DFT results

| crystal | space group | system | functional | remark | result |
|---|---|---|---|---|---|
| SmMgGa | P-62m | - | r2SCAN + SOC | The undoped crystal's own electrons and holes change the coefficient by 10 μV/K or more up to 10²⁰ per cm³ at 300 K, up to 10²¹ at 600 K and up to 10²¹ at 900 K, and the second set's often at heavier doping and lower temperature too. Those values, of which some even have their sign reversed, hang on the overlap, and on giving electrons and holes the same relaxation time. r2SCAN can close a real gap. In the DFT code and without spin-orbit coupling, HSE06 gives these bands no gap | undoped carriers of each sign (300 K) 1.6e+20 per cm³; undoped carriers of each sign (600 K) 2.3e+20 per cm³; undoped carriers of each sign (900 K) 3.7e+20 per cm³ |
| tetragonal BaP2Pd2 | P4/mmm, tetragonal | electrons as charge carriers | r2SCAN + SOC | The undoped crystal's own electrons and holes change the coefficient by 10 μV/K or more up to 10²¹ per cm³ at 300 K, up to 10²¹ at 600 K and up to 10²¹ at 900 K, and the second set's often at heavier doping and lower temperature too. Those values hang on the overlap, and on giving electrons and holes the same relaxation time. r2SCAN can close a real gap | Seebeck coefficient at 600 K (doping 1e+18 per cm³) -4 μV/K; Seebeck coefficient at 600 K (doping 1e+19 per cm³) -4 μV/K; Seebeck coefficient at 600 K (doping 1e+20 per cm³) -4 μV/K; Seebeck coefficient at 600 K (doping 1e+21 per cm³) -1 μV/K |
| trigonal Ba2Fe10NiO22Sn2 | P-3m1, trigonal | evaluated at temperature T = 600 K | r2SCAN+U | - | lattice thermal conductivity (a) 2.9 W/(m K); lattice thermal conductivity (b) 2.9 W/(m K); lattice thermal conductivity (c) 1.7 W/(m K) |
| monoclinic UO2(O2)·4H2O | C2/c, monoclinic | - | r2SCAN+rVV10 | - | rms displacement along one axis at 0 K (U) 0.033 Å; rms displacement along one axis at 0 K (O) 0.071 Å; rms displacement along one axis at 0 K (H) 0.138 Å |
| KGa(SeO3)2 | Pnma | at 300 K | r2SCAN meta-GGA | - | frequency below which heat is carried (50%) 59 cm-1; frequency below which heat is carried (90%) 158 cm-1 |
| ScCuSi | Pnma | - | r2SCAN + SOC | The undoped crystal's own electrons and holes change the coefficient by 10 μV/K or more up to 10²¹ per cm³ at 300 K, up to 10²¹ at 600 K and up to 10²¹ at 900 K, and the second set's often at heavier doping and lower temperature too. Those values hang on the overlap, and on giving electrons and holes the same relaxation time. r2SCAN can close a real gap. HSE06 gives these bands no gap | undoped carriers of each sign (300 K) 1.3e+21 per cm³; undoped carriers of each sign (600 K) 1.4e+21 per cm³; undoped carriers of each sign (900 K) 1.6e+21 per cm³ |
| GaTiSbO6 | P42nm | - | r2SCAN meta-GGA | - | rms displacement at 298 K (Ga, c) 0.053 Å; rms displacement at 298 K (Ga, perpendicular to c) 0.065 Å; rms displacement at 298 K (Ti, c) 0.055 Å; rms displacement at 298 K (Ti, perpendicular to c) 0.066 Å; rms displacement at 298 K (Sb, c) 0.047 Å; rms displacement at 298 K (Sb, perpendicular to c) 0.054 Å |
| monoclinic Ag3F7Pd | Cm, monoclinic | - | r2SCAN meta-GGA | signs depend on the cell's orientation | piezoelectric stress coefficient (e31) -0.10 C/m²; piezoelectric stress coefficient (e32) 0.00 C/m²; piezoelectric stress coefficient (e33) -0.31 C/m²; piezoelectric stress coefficient (e35) 0.19 C/m² |
| rhombohedral InMn2O6Sc | R3, rhombohedral | evaluated at temperature T = 600 K | r2SCAN+U | - | cubic forces at classical thermal displacements percent of harmonic 22; four phonon percent of heat carrying phonons scattering 7; tunnelling percent of conductivity 13 |
| tetragonal BaMgO2 | P4/nmm, tetragonal | p-type conduction | HSE06 + SOC | - | highest power factor over relaxation time (300 K) 62 ×10¹⁰ W/(m K² s); highest power factor over relaxation time (600 K) 100 ×10¹⁰ W/(m K² s); highest power factor over relaxation time (900 K) 130 ×10¹⁰ W/(m K² s) |
| trigonal F6GePd | P-31c, trigonal | evaluated at temperature T = 600 K | r2SCAN meta-GGA | - | lattice thermal conductivity (a) 2.8 W/(m K); lattice thermal conductivity (b) 2.8 W/(m K); lattice thermal conductivity (c) 3.4 W/(m K) |
| BaSrMgSi2O7 | P21 | holes | HSE06 + SOC | The holes are so heavy that they may hop rather than move in bands, which the calculation assumes | Seebeck coefficient at 600 K (doping 1e+18 per cm³) 818 μV/K; Seebeck coefficient at 600 K (doping 1e+19 per cm³) 619 μV/K; Seebeck coefficient at 600 K (doping 1e+20 per cm³) 421 μV/K; Seebeck coefficient at 600 K (doping 1e+21 per cm³) 222 μV/K |
| rhombohedral GaS | R-3m, rhombohedral | p-type conduction | HSE06 + SOC | - | Seebeck coefficient at 300 K (doping 1e+18 per cm³) 490 μV/K; Seebeck coefficient at 300 K (doping 1e+19 per cm³) 294 μV/K; Seebeck coefficient at 300 K (doping 1e+20 per cm³) 118 μV/K; Seebeck coefficient at 300 K (doping 1e+21 per cm³) 26 μV/K |
| KScH2As2O8 | C2/c | electrons | r2SCAN + SOC | - | highest power factor over relaxation time (300 K) 3.1 ×10¹⁰ W/(m K² s); highest power factor over relaxation time (600 K) 8.0 ×10¹⁰ W/(m K² s); highest power factor over relaxation time (900 K) 13 ×10¹⁰ W/(m K² s) |
| monoclinic F3InSn | Cm, monoclinic | electrons as charge carriers | r2SCAN + SOC | - | Seebeck coefficient at 600 K (doping 1e+18 per cm³) -693 μV/K; Seebeck coefficient at 600 K (doping 1e+19 per cm³) -495 μV/K; Seebeck coefficient at 600 K (doping 1e+20 per cm³) -300 μV/K; Seebeck coefficient at 600 K (doping 1e+21 per cm³) -125 μV/K |
| orthorhombic AlBiO3 | Pcca, orthorhombic | - | r2SCAN meta-GGA | - | calculated least direct gap 2.87 eV; calculated band gap with spin-orbit coupling 2.57 eV |
| monoclinic Lu2O7Ti2 | C2/m, monoclinic | - | r2SCAN meta-GGA | - | highest polar longitudinal frequency 947 cm-1 |
| monoclinic O9P2Se2 | Cc, monoclinic | - | HSE06 hybrid DFT | - | electronic permittivity 3.78; refractive index 1.95; birefringence 0.150; reflectance below the gap 0.103; electronic polarisability 17.8 Å³ per formula unit |
| tetragonal BiNiO6Rh | P42nm, tetragonal | - | r2SCAN+U and PBEsol+U | - | static dielectric constant 33.2 |
| rhombohedral B2BaO7Sb2 | R32, rhombohedral | - | r2SCAN meta-GGA | - | rms displacement along one axis at 298 K (Ba) 0.108 Å; rms displacement along one axis at 298 K (Sb) 0.084 Å; rms displacement along one axis at 298 K (B) 0.084 Å; rms displacement along one axis at 298 K (O) 0.112 Å |
| trigonal O6SrTeTi | P-31c, trigonal | - | r2SCAN meta-GGA | - | static dielectric constant 12.7 |
| trigonal CrLiS2 | P-3m1, trigonal | - | r2SCAN meta-GGA | - | mean on site force constant (Li) 28 N/m; mean on site force constant (Cr) 192 N/m; mean on site force constant (S) 138 N/m |
| InSbS3 | Pnma | - | r2SCAN+rVV10 | - | isochoric specific heat at 298 K 0.346 J/(g K) |
| monoclinic CuInO8W2 | C2/c, monoclinic | - | r2SCAN meta-GGA | - | mean phonon frequency (Cu) 125 cm-1; mean phonon frequency (In) 167 cm-1; mean phonon frequency (W) 192 cm-1; mean phonon frequency (O) 465 cm-1 |